Simulation summary

LDA gives In-site Ga in Y4InS2 [P21/m] (1 out of 4) (remark: doubtful: it includes the strain energy of another functional's geometry) a substitutional energy of -0.1 eV.
optPBE-vdW gives N-site O (next to 4 V and 2 W) in V2W2CN3 [Fmm2] (1 out of 9) an electronic density of states near the Fermi level (within about 0.4 eV) of 0.409 states/eV per atom.